gas-phase reaction Hf(NMe2)3(NiPr2) → HfH(NMe2)3 + iPrN=CMe2 by r²SCAN-D4//PBE0-D3(BJ) (remark: not checked against measurements; the saddle lies below the separated products) => activation enthalpy at 298 K (one step) 145.9 kJ/mol
gas-phase reaction NbH5 + H2O → NbH4(OH) + H2 by CCSD(T)//ωB97M-V (remark: not checked against measurements; the reactants first form a complex; the barrier from the reactants' complex may be much higher) => activation enthalpy at 298 K (one step, from separated reactants) -65.4 kJ/mol
gas-phase silylation Al(CH3CH(CH3)O)(CH3)2 + SiH4 → Al(SiH3)(CH3)2 + CH3CH(CH3)OH by CCSD(T)//ωB97X-D3(BJ) (remark: not checked against measurements; the saddle lies below the separated products) => activation enthalpy at 298 K (from separated reactants, singlet path) 125.4 kJ/mol
gas-phase reaction Ta(OEt)5 + NH3 → Ta(NH2)(OEt)4 + EtOH by r²SCAN-D4//PBE0-D3(BJ) (remark: not checked against measurements; the saddle lies below the separated products; the barrier from the reactants' complex may be much higher) => activation enthalpy at 298 K (one step, from separated reactants) 7.8 kJ/mol
the gas-phase reaction CoCp2 + H2 → CoCpH + CpH by ωB97M(2)//PBE0-D3(BJ) (remark: not checked against measurements; the saddle lies below the separated products; a ground state's spin is unsure; the products need a change of spin; oxidative addition wasn't searched) => activation enthalpy at 298 K (one step, from separated reactants) 165.8 kJ/mol
gas-phase reaction CH3CH2OH + Si(OCH3)(OSiH3)3 → CH3OH + Si(OSiH3)3(OCH2CH3), second reactant: a molecular model of a methoxy group; surface modeled: silica by PW6B95-D3(BJ)//ωB97X-D3(BJ) (remark: not checked against measurements) => activation enthalpy at 298 K (from separated reactants, singlet path) 65.5 kJ/mol
gas-phase reaction Zr(NiPr2)(OMe)3 → Zr(NHiPr)(OMe)3 + propene by CCSD(T)//PBE0-D3(BJ) (remark: not checked against measurements) => activation enthalpy at 298 K (one step) 272.7 kJ/mol
gas-phase reaction Y(EtCp)3 + H2O → Y(EtCp)2(OH) + EtCpH by r²SCAN-D4//PBE0-D3(BJ) (remark: not checked against measurements; the saddle lies below the separated products; the barrier from the reactants' complex may be much higher) => activation enthalpy at 298 K (one step, from separated reactants) -16.5 kJ/mol